| Formula | Symmetry | Case | Method | Remark | Magnetization M [μ_B/atom] |
|---|---|---|---|---|---|
| Ba2CrF6 | Cmce, no. 64 | - | r2SCAN | - | 0.44 |
| RbCeSe2 | R-3m, no. 166 | - | WC | - | 0.25 |
| NbFeIrAl | F-43m, no. 216 | (110) surface, 6.4 Å film | HISS | - | 0.40 |
| Ba3FeC4 | P-1 | - | PBEsol | - | 0.12 |
| SmRu2Si2 | I4/mmm, no. 139 | (100) surface, 4.2 Å film | PBEsol+SOC | - | 1.11 |
| CrRhAs | P-62m, no. 189 | (10-10) surface, 11.1 Å film | AM05 | not the ground state | 1.20 |
| Co6BSi2 | P-62m, no. 189 | - | PBEsol | - | 0.47 |
| Hf2FeN2 | I4/mmm, no. 139 | - | PBEsol | - | 0.04 |
| EuRhAl4SiGe | I4/mmm | - | PBEsol | - | 0.85 |
| Fe | Fm-3m | (111) surface, 5.9 Å film | rMS-RPBEl | doubtful | 2.81 |
| CoNi4Cu | P4/mmm, no. 123 | (101) surface, 4.8 Å film | PBEsol | doubtful | 0.76 |
| FeNi5 | P4/mmm | (110) surface, 3.5 Å film | SOGGA | - | 1.08 |
| Sr2ZrMnO6 | Fm-3m | - | WC | not the ground state | 0.30 |
| MnFeSi | P-62m | (10-10) surface, 21.8 Å film | HSE06 | - | 1.80 |
| VSe2 | P-6m2, no. 187 | atomically thin sheet, 4 layers | optB88-vdW | - | 0.29 |
| CoCu6Al | R-3m, no. 166 | (11-20) surface, 4.0 Å film | HISS | - | 0.22 |
| ordered Cs0.5K0.5OsF6 | R-3m, no. 166 | - | PBEsol | - | 0.38 |
| CaFe2Si2 | I4/mmm, no. 139 | (101) surface, 7.2 Å film | HSE12s | - | 1.02 |
| LaPdMnGe2 | I-4m2, no. 119 | - | LDA+SOC | - | 0.69 |
| Fe3Ga2 | - | (10-11) film, about 8 Å thick, with Ru for the outermost Fe | PBEsol | - | 0.97 |
| Fe3Ge | Fm-3m | (110) surface, 8.0 Å film | HSE06 | - | 2.17 |
| Fe2Pd5 | C2/c, no. 15 | (001) surface, 10.5 Å film | PBEsol | - | 1.14 |
| Cd4MnS4Se | I-4, no. 82 | (100) surface, 9.2 Å film | r2SCAN | - | 0.50 |
| CoPtNi3 | R3m, no. 160 | (11-20) surface, 3.9 Å film | HSEsol | - | 1.09 |